{"compound": "ZrTe2", "space_group": "P63mc", "system": "sheet, 1 layer", "method": "HSE12s", "calculated electronic band gap [eV]": 0.00}
{"compound": "RuNi3Cu2", "space_group": "P3m1", "system": "(11-20) surface, 5.1 Å film", "method": "HISS", "calculated electronic band gap [eV]": 0.00}
{"compound": "NiBi2O6", "space_group": "P42/mnm, #136", "system": "(001)-oriented surface, 19.5 Å film", "method": "hybrid DFT (HSE06)", "calculated electronic band gap [eV]": 0.00}
{"compound": "BaSr2PbO5", "space_group": "P-42m, #111", "method": "rev-vdW-DF2", "calculated electronic band gap [eV]": 0.52}